First-principles data

compound  symmetry  system  functional  result
MnTiVSe4  P1  Hf substituting for Ti, 1 in 4  r2SCAN+rVV10  net spin moment of the cell 0.000 μB; largest spin moment on one atom 4.398 μB
SnGe₃Si  Imm2, #44  neutral antisite Si on the Ge sublattice (site 3 of 6), 30-atom supercell, referenced to the pure elements  MACE-MPA-0 (machine-learned potential)  formation energy 0.1 eV